1. Zr2AlSi2 in Immm: HSE06 density of states within about 0.2 eV of the Fermi energy 0.362 states/eV per atom
2. W2MoSe2Te4 in P3m1, neutral Te vacancy (site 4 of 4), 36-atom cell, from the pure elements: r2SCAN+rVV10 ΔEf 2.46 eV
3. MgMoO4 in C2/c, two-dimensional crystal, 2 layers: LDA ionization energy 8.11 eV
4. CaZn3Al in I4mm, (100) surface, 6.2 Å film: LDA vacuum work function 3.91 eV
5. ordered K0.2Na0.8I in Immm, Sr atom occupying a K lattice site, 1 in 5: r²SCAN (remark: doubtful) substitution energy E_sub 1.37 eV
6. Ca2AgZn3Sn4 in C222, Ga atom occupying a Sn lattice site (site 2 of 3), 1 in 12: r²SCAN lattice parameter a 6.308 Å, b-axis lattice constant 6.352 Å, cell length c 11.55 Å, average distance from the impurity site to the 4 nearest atoms 2.621 Å, ΔV/V (per-atom volumes) -1.873 %
7. Cu3SbTe4(100) surface in I-42m, 9.0 Å film: LDA (remark: doubtful: it includes the strain energy of another functional's geometry) surface formation energy 0.62 J m-2
8. Ca6O5F(010) surface in C2/m, 15.2 Å film: r²SCAN calculated band gap 0.00 eV
9. Ba2Pd6CuP in R-3m: HSEsol calculated band gap 0.00 eV
10. Ga5Al3N5P3 in P3m1, Si atom occupying a Ga lattice site (site 4 of 5), 1 in 15: HSE06 substitution energy E_sub 0.30 eV
11. AgCN4H4 in P-1, Pt atom occupying an Ag lattice site, 1 in 4: rVV10 (remark: doubtful: the cell isn't fully relaxed) cell spin magnetic moment 1 Bohr magnetons, maximum atom-resolved spin moment 0.386 Bohr magnetons
12. Ge2SnTe4(110) surface in C2/m, 3.9 Å film: MS1 (remark: doubtful: it includes the strain energy of another functional's geometry) surface formation energy 0.22 J m-2
13. Ga2AlB2P5 in Cm, Sn substituting for Ga (site 2 of 2), 1 in 10: N12 (remark: doubtful: it includes the strain energy of another functional's geometry) substitution energy E_sub 1.98 eV
14. Mg4IrRh3(10-10) surface in R-3m, 6.3 Å film: optB88-vdW (remark: doubtful: it includes the strain energy of another functional's geometry) surface formation energy 1.91 J m-2
15. CuGePS in R3m, Ga substituting for Ge, 1 in 13: HSE06 density of states within about 0.4 eV of the Fermi energy 0.132 states/eV per atom
16. In3GaTe2Se2 in R3m, neutral Te monovacancy (site 1 of 2), 32-atom cell: r2SCAN+D3(BJ) mean radial displacement of the defect's first coordination shell (positive outward) -0.339 Å, largest atomic shift in the host crystal 0.355 Å
17. CaCu2O3(100) surface in Pmmn, 8.1 Å film: HSE06 (remark: doubtful: this k-mesh is coarse for a metal) ionization energy 4.72 eV
18. V5Co in Cmmm: MEAM (force field) incompressibility 161 GPa
19. NiAgCu2Al6 in Cm: r²SCAN lattice parameter a 12.25 Å, b-axis lattice constant 4.122 Å, cell length c 7.257 Å
20. Ti4Mo in P21/m, (010) surface, 8.7 Å film: BEEF-vdW (remark: doubtful: it includes the strain energy of another functional's geometry) surface formation energy 1.96 J m-2
21. BaCuBSe3 in C2/m, (100) surface, 15.4 Å film: r²SCAN surface formation energy 0.36 J m-2
22. BiTe2Br4 in P-1, I atom occupying a Te lattice site (site 2 of 2), 1 in 8: HSEsol calculated E_gap (HOMO-LUMO) 0.720 eV, cell spin magnetic moment 1 Bohr magnetons, maximum atom-resolved spin moment 0.284 Bohr magnetons
23. Au3TaSe2S2 in Cmm2: PBEsol (remark: doubtful) ε(0) 8.6
24. Bi2InSbTe6, (010) film, about 10 Å thick (on the ordered crystal's own axes), with Sc for the outermost Sb: HISS vacuum work function 4.13 eV
25. Ca2Ag2CuNi7 in Pm: r²SCAN density of states within about 0.4 eV of the Fermi energy 0.971 states/eV per atom, Hill shear modulus 57.46 GPa, Hill Young's modulus EH 149.9 GPa, alloy formation enthalpy from the F-43m parent compounds CaAgCu4 and CaAgNi4 3.490 meV atom⁻¹, polycrystalline Poisson's ratio ν (Hill average) 0.304, longitudinal wave velocity of the polycrystalline aggregate 5.161 km s⁻¹
26. CaMgRuH6 in F-43m: HSE06 calculated largest energy gap near the Fermi level 4.173 eV, calculated E_gap (HOMO-LUMO) 4.173 eV
27. ordered Ge1.5Si1.5N4 in Cc: HSE06 CBM effective mass 0.38 m₀
28. MgAu8Al2(110) surface in C2/m, 7.7 Å film: SCAN+rVV10 vacuum work function 5.10 eV
29. MgNiP in P4/nmm, (100) surface, 5.6 Å film: SCAN+rVV10 density of states within about 0.2 eV of the Fermi energy 0.583 states/eV per atom
30. CdHgZn2Te4(010) surface in Cm, 6.6 Å film: HSE06 surface formation energy 0.19 J m-2
31. Ti2PdS6 in P-1, sheet, 1 layer: HSE06+D3 electron affinity χ 5.12 eV
32. TiSn2TaS8 in P2/m, sheet, 3 layers: optPBE-vdW (remark: doubtful: the cells may differ in a second way, such as a distortion that only some of them made, so their differences needn't come from the stated change) vacuum work function 6.03 eV